Simulation summary

* orthorhombic antipolar HfO2 (space group No. 61, Pbca) containing titanium on 12.5% of its cation sites, -2% biaxial strain relative to the polar phase's (001) plane, lowest-energy orientation for this phase, one Hf28Ti4O64 SQS cell: r2SCAN+rVV10 (remark: not checked against measurements) energy relative to the polar Pca21 film -40.2 meV per formula unit